Computed values

gaseous BiPh3, name: triphenylbismuth; B2GP-PLYP-D3(BJ)//ωB97X-D3(BJ) (remark: not checked against measurements; the ion is at best metastable); AEA: -0.07 eV; anion VDE: 0.63 eV
formation of CHCHCHC* and C* from CCHCHCHC* on the Si/Ti termination of C54-TiSi₂(131) (cell axes ordered a < b < c); harmonic transition-state theory on RPBE//rev-vdW-DF2; log10 of the rate constant of the forward reaction in s⁻¹ at 200 °C: -6.2; log10 of the rate constant of the forward reaction in s⁻¹ at 300 °C: -2.8; log10 of the rate constant of the forward reaction in s⁻¹ at 400 °C: -0.4
amorphous SiO₂ with 4.1 OH groups/nm², surface O atom (bonded to Si, and to Si of the adsorbate; 0.4 Å below the adsorbate-free surface's top heavy atom) beside the adsorbed product of the step O-H* + SiMe2(NMe2)2 → O-SiMe2(NMe2)* + HNMe2, adsorption density 0.69 nm⁻²; r2SCAN+rVV10 (remark: one small patch, and a learned potential made the glass; the surface is metastable, as it has a lower form; the product may have lower forms); length of the O–Si bond: 1.60 Å; O(surface)-Si(adsorbate) bond distance: 1.64 Å
O-deficient orthorhombic Pca2_1 HfO₂ with uncompensated vacancies on 1.56% of the O sites, (111) film at 0% biaxial strain, Hf32O63 cell, uniform polarization reversal with oxygen crossing the cation planes, through Pbcm; r2SCAN+rVV10 (remark: not checked against measurements); polarization reversal barrier: 163.5 meV per formula unit; energy of the switched state referenced to the as-built state, dopants staying on the same sites: 0.0 meV per formula unit; Ps = ΔP/2 along the c axis: 67.5 μC/cm²; projection of the spontaneous electric polarisation onto the film normal: 39.4 μC/cm²
interstitial C at the coincidence interface of RuAl(110) with Si-terminated 3C-SiC(111), one solute atom per 1.64 nm², matched at 13:20 surface cells, rotated by 16.1°, SiC strained by 0.8% and -1.3%; DFT-r2SCAN (remark: not checked against measurements; an idealized interface, with no sites tried inside the SiC; the host has moments that may be an artifact; includes a transfer of charge that parted faces wouldn't have); E_seg^FS, interstitial solute from bulk RuAl to the SiC fracture surface (negative = bound): -0.84 eV
gas-phase abstraction Ru(EtCp)(dmpd) + OH → Ru(cyclo[C(CH2CH2)CHCHCHCH])(dmpd) + H2O, dmpd: 2,4-dimethylpentadienyl; transition-state theory with Eckart tunneling on ωB97M-V//ωB97X-D3(BJ) (remark: not checked against measurements; overstated, as the saddle lies below the reactants; the pair may be trapped as a complex); log10 of the bimolecular rate constant in cm³/(molecule·s) at 100 °C (high-pressure limit): -11.8; log10 of the bimolecular rate constant in cm³/(molecule·s) at 200 °C (high-pressure limit): -12.2; log10 of the bimolecular rate constant in cm³/(molecule·s) at 300 °C (high-pressure limit): -12.4; log10 of the bimolecular rate constant in cm³/(molecule·s) at 400 °C (high-pressure limit): -12.5
α-aluminum(III) oxide, interstitial Ag; DD-RSH-CAM (remark: the guest may have taken a host atom's site); nearest-neighbour Ag–O distance, charge state +4: 1.93 Å; nearest-neighbour Ag–O distance, charge state +3: 2.00 Å; nearest-neighbour Ag–O distance, charge state +2: 2.00 Å; nearest-neighbour Ag–O distance, charge state +1: 2.04 Å
(001)-oriented ferroelectric BaTiO₃ film (P4mm) sandwiched between short-circuited VN(001) electrodes, 17 cation planes thick, ending in BaO, rock-salt VN strained to fit the film, abrupt single-domain model; LDA on r2SCAN+rVV10 geometries (remark: the same calculation in HSE06 missed its lab check; carriers spilled into the film in r2SCAN+rVV10, so barriers and fields reflect a pinned band edge, not the interface); Φn (P pointing away from the interface): -0.45 eV; n-type SBH (polarization into the interface): 0.03 eV; hole barrier Φh at the interface with negative bound polarization charge: 2.24 eV; Φp (P pointing toward the interface): 1.75 eV
individual Mo adatom on monolayer graphene; transition-state theory on PBEsol with r2SCAN+rVV10's prefactor (remark: the same calculation in r2SCAN+rVV10 missed its lab check on barriers; assumes that the spin changes freely along the path; functionals disagree on its spin); single-path hopping rate in the most favorable direction at 25 °C: 26000 s⁻¹; single-path hopping rate in the most favorable direction at 100 °C: 740000 s⁻¹; single-path hopping rate in the most favorable direction at 250 °C: 3.4e+07 s⁻¹; single-path hopping rate in the most favorable direction at 400 °C: 2.9e+08 s⁻¹
the reaction CH2C(O)O* → CHC(O)O* + H* on Rh(211); optB88-vdW//rev-vdW-DF2 (remark: the same calculation in rev-vdW-DF2 missed its lab check); Ea from the adsorbed reactant: 0.86 eV
the bcc W(001) / 8.3 O atoms per nm² / bcc W(001) junction, listed from the bottom up, close-packed rows parallel; DFT-PBEsol (remark: the same calculation in r2SCAN missed its lab check; an idealized interface; the parted faces rebuild; a lower structure may exist); work of separation at the weakest cut: 4.41 J m-2
aluminium (Fm3̄m, #225), lead on the aluminum sublattice at the γus configuration for (111) slip by 1/6[112̄]; RPBE on r2SCAN geometries (remark: not checked against measurements); segregation energy at the site closest to the fault plane (negative = bound): -0.210 eV
initially clean m-HfO₂(1̄11) after O → 2 F exchange at 1.5 O sites per nm², 1.31 nm² surface cell; rev-vdW-DF2//r2SCAN+rVV10; vacuum level shift relative to the unmodified surface, referenced to the electrostatic potential deep in the slab: 0.11 eV
zinc-blende gallium monophosphide (F4̄3m, #216), phosphorus–gallium divacancy (Vac_P–Vac_Ga), most favourable atomic arrangement for each defect charge; DFT-HSE06 (remark: not checked against measurements); relaxation volume in charge state -2 with the Fermi level at the valence band maximum: -21.4 Å^3; ΔV_rel (q = -2, EF = EC): -14.9 Å^3; lower bound over defect orientations of the formation energy change per unit tensile biaxial strain in the (001) plane, charge -2, Fermi level at VBM: 103 meV/%; max. slope of formation energy vs. (001) biaxial tensile strain across orientational variants of the defect, q = -2, EF = VBM: 194 meV/%; strain derivative of the defect formation energy for uniaxial stress along [110] (tensile strain positive), charge state -2, EF at the VBM, minimum over defect orientations: 46 meV/%; upper limit over orientations of the formation energy vs. tensile strain slope, uniaxial stress along [110], charge -2, Fermi energy at the valence band edge: 143 meV/%
scission of NH₃* into NH₂* and H* on the (011) face of PtSi terminated by Si (axes b < a < c); RPBE//rev-vdW-DF2; Ea from the adsorbed reactant: 0.88 eV; apparent activation energy relative to the gas-phase reactant: 0.10 eV
gaseous Pt(allyl)2, name: bis(allyl)platinum; ωB97M-V//ωB97X-D3(BJ); energy change on structural relaxation of the cation after vertical ionization: -0.35 eV